First-principles data

Within PBEsol, cubic cesium tin(IV) iodide (Fm-3m) (-0.75% isotropic strain within the (001) plane) is found to have an elastic strain energy of 0.113 meV/atom and an average in-plane normal stress (+ tensile, − compressive) of -0.087 GPa.

Within PBEsol, tetragonal Y2Sc2InN5 (I4/mmm) (-0.8% isotropic strain within the (001) plane) is found to have an elastic strain energy of 1.977 meV/atom and an average in-plane normal stress (+ tensile, − compressive) of -3.092 GPa.